Calculated properties

* TaNb5C3 in R3, Ti substituting for Ta, 1 in 4: PBEsol substitution energy -0.05 eV
* tetragonal In5CoLa in P4/mmm, no. 123, Sr_La center, substituted fraction x = 1/4: PBEsol (remark: doubtful) substitution energy 0.78 eV